- Mg<sub>2</sub>Hg<sub>4</sub>Se<sub>3</sub>S<sub>3</sub> (P1): PET-OMAD-S (machine-learned potential) incompressibility 53 GPa
- HgSnS (Pmn2<sub>1</sub>): hybrid DFT (HSE06) theoretical smallest direct gap 1.255 eV
- ZrVCo (Imma): hybrid DFT (HSE06) (remark: doubtful: it relaxed to a cell whose proportions differ from the given one's by over 8%) density of states within about 0.4 eV of the Fermi energy 0.597 states/eV per atom, Voigt–Reuss–Hill shear modulus 65.28 GPa, Hill-averaged Young's modulus 174.5 GPa, maximum phonon frequency at Γ (simulation cell) 305.9 cm⁻¹, excess enthalpy over a mechanical mixture of I4/mcm V<sub>2</sub>Co and I4/mcm Zr<sub>2</sub>Co -72.04 meV/atom, Poisson's ratio from the Hill-averaged bulk and shear moduli 0.336
- Fr<sub>2</sub>MoAgI<sub>6</sub> (Fm-3m): DFT (r2SCAN) (remark: without LO-TO splitting) maximum zone-center phonon frequency (no LO-TO splitting) 167 cm⁻¹
- CdIn<sub>4</sub>Sb<sub>4</sub>S (R3m): DFT (PBEsol) volume per atom 32.8 Å³ per atom
- Be<sub>6</sub>Te<sub>5</sub>O (P31m): DFT (r2SCAN) ΔE<sub>f</sub> -0.67 eV/atom
- RhF<sub>3</sub> (R-3c): PET-MAD-S 1.6+D3(BJ) (machine-learned potential) ΔE<sub>f</sub> -1.81 eV/atom [measured: formation enthalpy -143.6 kcal/mol (298 K)]
- Pb6CdSe7 (I4/mmm): SevenNet-0 (machine-learned potential) volume per atom 29.4 Å³ per atom